Calculations on a carbon–titanium defect pair ($\mathrm{C_{O}}$–$\mathrm{Ti_{Ga}}$) in beta-gallium sesquioxide (charge 0, spin 1/2, on the Ga site with 6 O at a mean 2.00 Å and the O site with 3 Ga at a mean 1.87 Å, about Cs symmetry, nucleus: Ga with 3 O at 1.86 to 1.89 Å and 1 C at 1.89 Å, 1.89 Å from the atom with the most spin, mean of 2 alike) with PBEsol on HSE06 geometries (remark: this charge is never the stable one) yield a ⁶⁹Ga quadrupole coupling constant of -29.3 MHz and a spin-up minus spin-down electron count in the atom's Voronoi cell of 0.008 electrons.
Calculations on a C atom (bonded to H, N and C, and to Ru of the surface; one of 2 alike) of intact adsorbed imidazole on bare Ru(0001) (coverage 0.99 per nm²) with RPBE ΔSCF on r2SCAN+rVV10 geometries (remark: not checked against measurements) yield a core-level C 1s binding-energy shift (relative to C bonded to H, C and N in gaseous imidazole, a mean over 2 such atoms, after adding the adsorbate-free surface's work function) of -1.18 eV.